First-principles data

gaseous AlCl(OtBu)⁻, singlet, anion of: (tert-butoxo)chloroaluminium
functional: ωB97X-D3(BJ)
r(Al-Cl): 2.351 Å
r(Al-O): 1.759 Å
angle Cl-Al-O: 101 deg